DFT results

crystal & symmetry & system & functional & result \\
\hline
Zr2Re2OsZn & Cmcm & - & r2SCAN meta-GGA & formation energy per atom -0.4 eV per atom \\
Hf3IrC2 & Cmcm & - & r2SCAN meta-GGA & D_calc 14.50 g/cm3; cohesive energy per atom 7.82 eV per atom; density of states at the Fermi level 0.322 per eV per atom \\
La1 N5 Sr3 W1 & P1, no. 1 & - & r2SCAN meta-GGA & mean atomic volume 17 Å3/atom \\
FeCoB & Fmmm & (131) surface & GGA-PBEsol & vacuum work function 5.1 eV \\